Calculated properties

formula; symmetry; system; functional; remark; result
V7Cu; I4/mmm; -; PET-OMAD-S (machine-learned potential); -; lowest zone-center optical phonon frequency (negative if imaginary) 127.7 1/cm
Yb2FeH6; Fm-3m; -; HSE06 hybrid DFT; 4f levels left out; calculated electronic band gap 4.04 eV
Cl; Cmce; +2.25% uniaxial strain along [100]; rev-vdW-DF2; -; CBM effective mass 3.69 m_0
LaCuN3; R-3m; -; MACE-MPA-0 (machine-learned potential); -; "shear modulus (VRH average) 41.31 GPa; isotropic Young's modulus in the Voigt–Reuss–Hill (VRH) scheme 113.9 GPa; maximum zone-centre phonon frequency ω_max of the modelled cell 359.3 1/cm; ν_VRH 0.379; longitudinal acoustic velocity (polycrystalline average) 5.715 km s⁻¹; S-wave velocity of the polycrystalline material 2.522 km s⁻¹"
Cd6S2Se3Te; Cm; -; DFT-LDA; -; Debye temperature derived from elastic moduli 189.4 K
SnPbMg2Se2Te2; P3m1; -2% isotropic strain within the (0001) plane; TASK; -; "onset energy of strong light absorption (abs. coeff. 10/μm) 3.011 eV; reflectivity R(λ = 589 nm) 22.38 %; refractive index at 589 nm 2.796; imaginary part of the refractive index at 589 nm 0.000; refractive index at 193 nm 1.070; imaginary part of the refractive index at 193 nm 1.667"
MnFe4Pt4Ni; P4mm; -; GGA-PBEsol; -; "reflectivity R(λ = 589 nm) 63.98 %; refractive index at 193 nm 1.258; imaginary part of the refractive index at 193 nm 1.750"
C4H3BrN2; P21/c; under 2 GPa; HSE06+D3(BJ); -; calculated electronic band gap 4.33 eV